First-principles data

Cl4Na2Sn (space group Cmmm) by DD-RSH-CAM -> calculated Eg 4.99 eV
MgPb3Se2Te2 (space group Cmmm) by r2SCAN -> directional harmonic mean hole mass ⟨1/mh*⟩⁻¹ 0.126 m₀, median ħω of optical transitions 2.966 eV
Ir2NbRh (space group Cmcm) by MACE-MPA-0 (machine-learned potential) -> K0 328 GPa
Al4Co2Cu (space group C2/m) by PBEsol+SOC -> magnetic moment per atom 0.19 μ_B/atom
Cu6SnO8 (space group Fm-3m), at 6 GPa by MGGAC -> calculated Eg 0.00 eV
NbPtSe2Te2 (space group P-3m1) by rVV10 -> K0 42 GPa
AlCoSc2 (space group P4/mmm) by LDA -> electronic DOS in a window of about ±0.2 eV centered on the Fermi energy 0.684 states/eV per atom, average electron speed at the Fermi level 3.482 10⁵ m/s, VRH shear modulus G 42.80 GPa, polycrystalline Young's modulus (Hill) 112.9 GPa, single-crystal elastic constant C11 152.2 GPa, single-crystal elastic constant C12 92.53 GPa
Co5Hf (space group Cmmm) by PBEsol -> magnetic moment per atom 0.90 μ_B/atom
Pd2Te (space group P6_3/mmc) by MS2 -> electronic DOS in a window of about ±0.2 eV centered on the Fermi energy 0.597 states/eV per atom
KBaAgHfS4 (space group P-42c) by PBEsol -> average volume per atom 26.5 Å³/atom
F6HfInNa (space group P312) by HSE06 -> average volume per atom 19.1 Å³/atom
ordered TiMnNiGa0.5Al0.5 (space group P-4m2) by PBEsol -> heat of formation -0.42 eV atom⁻¹
Te4V5 (space group I4/m), at 1.5 GPa by BEEF-vdW (remark: doubtful) -> magnetic moment per atom 0.51 μ_B/atom
AuPt5 (space group P-62m) by r2SCAN -> electronic DOS in a window of about ±0.2 eV centered on the Fermi energy 1.643 states/eV per atom
AuNi2S4V (space group P-42m), on the lattice of AgNi2VS4 by N12 -> magnetic moment per atom 0.17 μ_B/atom
α-calcium difluoride, -0.5% uniaxial strain along [111] by HSE06 -> lattice constant a 5.465 Å, density 3.178 g cm⁻³, mean NN distance 2.358 Å, d_min(Ca–first shell) 2.358 Å, maximum first-shell bond length around calcium 2.369 Å, mean transverse strain ε_trans 0.164 %; vs experimental value: CaF2 (Fm-3m): a = 5.46 Å (host lattice for dilute Eu2+ doping); unstrained CaF2 (Fm-3m): density 3.18 g/cm³ (natural)
H4N2Yb (space group I4_1/amd) by DD-r²SCANH (remark: 4f levels left out) -> calculated Eg (direct) 5.629 eV
Zr4TiMg5 (space group P4/mmm), +2% biaxial strain in the (001) plane by r²SCAN+rVV10 -> electronic DOS in a window of about ±0.2 eV centered on the Fermi energy 0.623 states/eV per atom
Al4As2CdP2S (space group Pm) by HSE06 -> calculated Eg 2.15 eV
Mg3Te7Zn4 (space group Cm) by HSE06 -> calculated Eg 2.55 eV
AgFO (space group C2/m) by PBEsol -> electronic DOS in a window of about ±0.2 eV centered on the Fermi energy 0.738 states/eV per atom
SrCaCuN (space group Cmcm) by r2SCAN -> density 3.988 g cm⁻³, mean NN distance 2.489 Å, lattice constant a 3.744 Å, unit-cell edge length b 19.34 Å, length of lattice vector c 4.723 Å, mean bond length between the Cu site and its 2 nearest neighbours 2.539 Å
NiIn4 (space group Im-3m) by PET-OMat-S (machine-learned potential) (remark: without LO-TO splitting) -> highest-frequency Γ mode without LO–TO splitting 194 cm^-1
Cd6Co (space group R-3) by r2SCAN (remark: doubtful: the cell isn't fully relaxed) -> magnetic moment per atom 0.24 μ_B/atom
Cs2S4U (space group I4/mmm) by HSE06 -> average volume per atom 33.5 Å³/atom
Zr2NiSbP (space group P63/mmc) by MACE-MPA-0 (machine-learned potential) (remark: without LO-TO splitting) -> highest-frequency Γ mode without LO–TO splitting 414 cm^-1
full-Heusler LuNi2Sn, on the lattice of UNi2Sn by PBEsol -> K0 115 GPa
Ti7W5 (space group Cmmm), +1.5% biaxial strain in the (001) plane by EAM (force field) -> E_strain 5.468 meV per atom, half-trace of the in-plane stress tensor (compression negative) 3.425 GPa
Co2IrLu3 (space group P-3m1), on the lattice of Sc3IrCo2 by r2SCAN -> electronic DOS in a window of about ±0.4 eV centered on the Fermi energy 0.334 states/eV per atom, spin polarization near the Fermi level 11.83 %, highest spin moment of any atom 0.984 Bohr magnetons
MgP2Pb (space group I-42d), +1.6% uniaxial strain along [001] by HSE06 -> mean transverse strain ε_trans -0.583 %
CGe6Si5 (space group Pm), at 3 GPa by LDA -> electronic DOS in a window of about ±0.4 eV centered on the Fermi energy 0.069 states/eV per atom
CaOS (space group Imm2) by AM05 -> conduction-band effective mass 0.49 m₀